Simulation summary

MgZnSe2 (P-4m2), +1% biaxial strain in the (100) plane
functional: LAK
hole mass (harmonic mean over directions): 0.451 m_e
energy relative to the unstrained cell: 1.783 meV/atom
mean in-plane stress, positive in tension: 1.111 GPa

AlB4N3As2 (Cm)
functional: LDA
hole mass (harmonic mean over directions): 0.470 m_e

CdZn2Se3 (P3m1)
functional: GLLB-SC
hole mass (harmonic mean over directions): 0.353 m_e

HfZr3O8 (C222)
functional: r2SCAN
remark: doubtful
hole mass (harmonic mean over directions): 1.194 m_e

YScTaNbO8 (P2), [001] axis strained uniaxially by -2.4%
functional: LAK
hole mass (harmonic mean over directions): 1.934 m_e

K2TaSbO6 (P4/mmm), [110] axis strained uniaxially by +1%
functional: r2SCAN
remark: doubtful
hole mass (harmonic mean over directions): 1.225 m_e

tetragonal Ru2Si3 (P-4c2), +0.75% biaxial strain in the (001) plane
functional: PBEsol
hole mass (harmonic mean over directions): 0.398 m_e
energy relative to the unstrained cell: 1.824 meV/atom
mean in-plane stress, positive in tension: 2.947 GPa
experimental value: unstrained Ru2Si3 (orthorhombic, Pbcn): hole mass 7.5 m_e (derived from temperature dependence of transport, Hall mobility and Seebeck)

GaAlN2 (Pmn2_1), [100] axis strained uniaxially by +1.2%
functional: PBE
hole mass (harmonic mean over directions): 0.591 m_e
energy relative to the unstrained cell: 1.433 meV/atom
uniaxial stress, positive in tension: 3.498 GPa

PbSrNF (R3m)
functional: PBE
hole mass (harmonic mean over directions): 1.930 m_e

ScInN2 (R-3m)
functional: PBEsol
hole mass (harmonic mean over directions): 0.403 m_e
shear modulus (Hill average): 110.5 GPa
Young's modulus (Hill average): 279.0 GPa
elastic constant C11: 384.6 GPa
elastic constant C12: 113.8 GPa

PbFCl-type SrFBr, [110] axis strained uniaxially by -3%
functional: PBEsol
remark: doubtful
hole mass (harmonic mean over directions): 4.249 m_e

Sr3SiSe (P3m1), 4 GPa
functional: PBE
remark: doubtful
hole mass (harmonic mean over directions): 0.376 m_e